DFT results

ErGa2 (P6/mmm, No. 191) by DFT (r2SCAN) => first-neighbor distance r(Ga–Ga) 2.40 Å, Er–Ga nearest-neighbor distance 3.14 Å
wolframite-type scandium tantalate by DFT (r2SCAN) => K/G 2.39, longitudinal elastic wave velocity (v_l) 6.55 km/s, transverse sound velocity 3.39 km/s, v_m 3.80 km/s, T_D 499 K, glass limit of κ_lat 1.4 W m⁻¹ K⁻¹